Compound; Symmetry; Case; Theory; Remark; Result
Rb2ReFCl5; I4mm; S substituting for Cl (site 1 of 2), 1 in 20; DFT-HSE06; -; "cell length a 7.250 Å; unit-cell parameter c 9.768 Å; avg. dopant–NN distance 2.087 Å; change in cell volume per atom -0.248 %"
La2CuZnSi2; P-6m2; -; DFT-PBEsol; -; "second-order elastic constant C33 104.4 GPa; second-order elastic constant C44 49.13 GPa; ν_VRH 0.269; longitudinal wave speed cL in a polycrystal 4.922 km s⁻¹; aggregate shear-wave velocity VS 2.766 km s⁻¹; Debye temperature ΘD from the average sound velocity 330.7 K"
Al9 Cu4 Pt2; No. 146; point defect V_Al^× (site 5 of 5), 30-atom supercell, referenced to the pure elements; optB88-vdW; doubtful: it includes the strain energy of another functional's geometry; formation enthalpy 0.9 eV
Ba1 H1 N1 Sr1; No. 8; -; DFT-r2SCAN; doubtful: it includes the strain energy of another functional's geometry; ΔE_mix vs. P-3m1 Ba2NH and P-3m1 Sr2NH 5.205 meV/atom